Computed values

Within mBEEF, a neutral Pt antisite on the In site in Pt-Au-In compound Pt6AuIn (#123) (periodic cell with 32 atoms) is found to have a density of states within about 0.4 eV of the Fermi energy of 0.915 states/eV per atom.
Within LDA, the Co-Cu-Al compound Co3CuAl4 (#123) is found to have a density of states within about 0.4 eV of the Fermi energy of 0.426 states/eV per atom.
Within PET-OMat-S (machine-learned potential), substitutional Eu on the Sr site in ordered Sr0.5Ca0.5N2 (#5) (1-in-4 replacement) is found to have a substitution energy E_sub of -0.45 eV.
Within HSE06, the (11-20) AlBNP surface (#156) (thickness t = 6.3 Å) is found to have a CBM depth below vacuum of 3.01 eV.
Within LDA, substitutional Mn on the As site in luzonite (Cu3AsS4) (1-in-5 replacement) is found to have a density of states within about 0.4 eV of the Fermi energy of 0.361 states/eV per atom, a spin polarisation in the vicinity of the Fermi level of 16.88 %, a total spin moment per cell of 2.182 Bohr magnetons and a highest spin magnetic moment among all atomic sites of 3.383 Bohr magnetons.
Within sX-LDA, the (1 0 0) surface of CsAlTe2 (cesium aluminum telluride) (#15) (thickness t = 11.1 Å) (remark: doubtful: it includes the strain energy of another functional's geometry) is found to have a specific surface energy of 0.18 J m-2.
Within HSE06, substitutional Cd on the Mg site in MgAuBiTe3 (magnesium gold bismuth telluride) (#11) (1-in-4 replacement) is found to have a density of states within about 0.4 eV of the Fermi energy of 0.198 states/eV per atom.
Within HSE06, the (1 1 0) surface of Fe-Pt-Zn compound FePt5Zn4 (#123) (thickness t = 4.0 Å) is found to have a density of states within about 0.2 eV of the Fermi energy of 0.304 states/eV per atom, a spin polarisation in the vicinity of the Fermi level of -13.42 % and a highest spin magnetic moment among all atomic sites of 3.513 Bohr magnetons.